| compound | case | method | remark | result |
|---|---|---|---|---|
| O-covered W(110) at a coverage of 28.3 O atoms/nm², starting from the clean surface | 0.85 nm² supercell | r²SCAN+rVV10 | a rebuilt layer, which a real surface needn't reach | mean Bader charge before the modification (surface W bonded to 1 O of the added atoms) 0.07 e; mean Bader charge after the modification (surface W bonded to 1 O of the added atoms) 0.35 e; mean length of the intact back bonds to W before the modification (surface W bonded to 1 O of the added atoms) 2.730 Å; mean length of the intact back bonds to W after the modification (surface W bonded to 1 O of the added atoms) 2.756 Å |
| GaN(0001) with 75% of the surface Ga atoms terminated by OH and 25% by H2O, after adsorption of 3.8 HCl/nm² | 1.05 nm² supercell | r²SCAN+rVV10 | a rebuilt layer, which a real surface needn't reach; the polar slab has an unscreened field; the starting surface has a lower form | mean Bader charge before the modification (surface N bonded to 1 H of the added atoms) -1.66 e; mean Bader charge after the modification (surface N bonded to 1 H of the added atoms) -1.51 e; mean length of the intact back bonds to Ga before the modification (surface N bonded to 1 H of the added atoms) 1.939 Å; mean length of the intact back bonds to Ga after the modification (surface N bonded to 1 H of the added atoms) 1.940 Å |
| initially uncovered monoclinic-phase HfO2 (-111) facet following adsorption of 10.7 HF per square nanometre | 1.31 nm² supercell | r²SCAN+rVV10 | a rebuilt layer, which a real surface needn't reach | mean Bader charge before the modification (lifted surface O bonded to 2 H of the added atoms) -1.33 e; mean Bader charge after the modification (lifted surface O bonded to 2 H of the added atoms) -1.22 e; mean length of the intact back bonds to Hf before the modification (lifted surface O bonded to 2 H of the added atoms) 1.989 Å; mean length of the intact back bonds to Hf after the modification (lifted surface O bonded to 2 H of the added atoms) 2.282 Å |
| H-covered Al(110) at a coverage of 8.9 H atoms/nm², starting from the clean surface | 0.90 nm² supercell | r²SCAN+rVV10 | a rebuilt layer, which a real surface needn't reach | mean Bader charge before the modification (surface Al bonded to 1 H of the added atoms) -0.01 e; mean Bader charge after the modification (surface Al bonded to 1 H of the added atoms) 0.50 e; mean length of the intact back bonds to Al before the modification (surface Al bonded to 1 H of the added atoms) 2.803 Å; mean length of the intact back bonds to Al after the modification (surface Al bonded to 1 H of the added atoms) 2.838 Å |
| initially bare GaAs(110), after adsorbing 11.8 Cl per nm² | 1.35 nm² cell | r²SCAN+rVV10 | a rebuilt layer, which a real surface needn't reach | mean Bader charge before the modification (surface Ga bonded to 1 Cl of the added atoms) 0.73 e; mean Bader charge after the modification (surface Ga bonded to 1 Cl of the added atoms) 0.88 e; mean length of the intact back bonds to As before the modification (surface Ga bonded to 1 Cl of the added atoms) 2.460 Å; mean length of the intact back bonds to As after the modification (surface Ga bonded to 1 Cl of the added atoms) 2.441 Å |
| HBr-adsorbed bixbyite In2O3(111) (0.6 HBr/nm², initially bare) | 1.78 nm² supercell | r²SCAN+rVV10 | - | mean Bader charge before the modification (surface O bonded to 1 H of the added atoms) -1.24 e; mean Bader charge after the modification (surface O bonded to 1 H of the added atoms) -1.26 e; mean length of the intact back bonds to In before the modification (surface O bonded to 1 H of the added atoms) 2.138 Å; mean length of the intact back bonds to In after the modification (surface O bonded to 1 H of the added atoms) 2.299 Å |
| H-terminated Si0.5Ge0.5(100)-(2×1) (one H per dimer atom) after adsorption of 13.1 O atoms/nm² | 1.23 nm² supercell | r²SCAN+rVV10 | a rebuilt layer, which a real surface needn't reach; one random arrangement of the alloy | mean Bader charge before the modification (lifted surface Si bonded to 3 O of the added atoms) 0.09 e; mean Bader charge after the modification (lifted surface Si bonded to 3 O of the added atoms) 2.68 e; mean length of the intact back bonds to Ge before the modification (lifted surface Si bonded to 3 O of the added atoms) 2.407 Å; mean length of the intact back bonds to Ge after the modification (lifted surface Si bonded to 3 O of the added atoms) 2.400 Å |
| β-Si3N4(0001) precovered with 6.0 F nm⁻² and 6.0 NH nm⁻², with a further 1.3 HF nm⁻² adsorbed | 1.50 nm² supercell | r²SCAN+rVV10 | a rebuilt layer, which a real surface needn't reach | mean Bader charge before the modification (lifted surface Si bonded to 1 F of the added atoms) 3.27 e; mean Bader charge after the modification (lifted surface Si bonded to 1 F of the added atoms) 3.30 e; mean length of the intact back bonds to N before the modification (lifted surface Si bonded to 1 F of the added atoms) 1.704 Å; mean length of the intact back bonds to N after the modification (lifted surface Si bonded to 1 F of the added atoms) 1.703 Å |